Formula  Case  Method  Remark  Energy of the segregated solute minus that of the solute on an interstitial site in bulk Cu [eV]
N at the Σ11 (332)[1-10] symmetric tilt grain boundary in fcc Cu  most stable interstitial site, one solute atom per 1.20 nm²  DFT (r2SCAN)  this method missed its lab check  -0.72